InGaZnO4 in the amorphous phase, O atom (bonded to 2 In and 2 Ga; 3.39 Å from the defect) at interstitial H (charge +1; as a hydroxyl; nearest metals Zn at 2.5 Å, Ga at 2.5 Å, In at 2.6 Å, Zn at 2.6 Å and In at 2.9 Å) / r2SCAN (remark: not checked against measurements; a learned potential made the glass; includes a lasting rearrangement of the glass; without the cell's charged background, about 0.2 eV higher per unit of positive charge; with the core hole its sign may differ) / initial-state O 1s binding-energy shift (relative to its element's mean in the defect-free film): 0.46 eV / initial-state O 1s binding-energy shift (relative to the same atom without the defect): 0.12 eV